HSE06 hybrid DFT predicts that a platinum dopant on a gold site in strontium calcium gold silicide (SrCaAuSi3) (space group Fmmm) (1 in 4) has a DOS near EF (about ±0.4 eV) of 0.198 states/eV per atom. DFT (PBEsol) predicts that a germanium dopant on a gallium site (next to 1 Ga, 5 Hf and 3 Zn) in intermetallic Hf3ZnGa3 (space group C2/m) (1 in 18) has a DOS near EF (about ±0.4 eV) of 0.487 states/eV per atom. HISS gives Zn substituting for Sn in TiRuIrSn (space group I-4m2) (1 in 8) a DOS near EF (about ±0.4 eV) of 0.254 states/eV per atom. r2SCAN meta-GGA predicts that a neutral barium monovacancy (site 2 of 2) in barium lanthanum yttrium telluride (Ba4La3YTe8) (space group R-3m) (32-atom cell) has a DOS near EF (about ±0.4 eV) of 0.462 states/eV per atom. r2SCAN meta-GGA gives a zirconium dopant on a tungsten site (11-fold site) in intermetallic WAl4 (space group Cm) (1 in 9) a DOS near EF (about ±0.4 eV) of 0.285 states/eV per atom. HSE12s gives intermetallic Mg2Ni3In (space group P63/mmc) a DOS near EF (about ±0.4 eV) of 0.427 states/eV per atom. DFT (PBEsol) predicts that intermetallic Ca2In8Ga (space group Cmmm) has a DOS near EF (about ±0.4 eV) of 0.457 states/eV per atom. DFT (PBEsol) predicts that intermetallic La3YBi4 (space group Cmmm) has a DOS near EF (about ±0.4 eV) of 0.198 states/eV per atom.